DFT results

formula  case  method  Sn–O distance to the leaving group [Å]  magnitude of the imaginary frequency ν‡ [cm⁻¹]
second transition state in the aqueous cleavage of the Sn-O bond of Sn(OH)3-OGa(OH)2(H2O) (a cluster model of an oxide of In, Ga, Zn or Sn, such as IGZO or ITO) by HF  3 further explicit waters, etchant at 1 mol/L, a path on which the metal first binds the new group; at this point: Sn-O breaks and H transfer  B3LYP-D4/C-PCM  3.400  48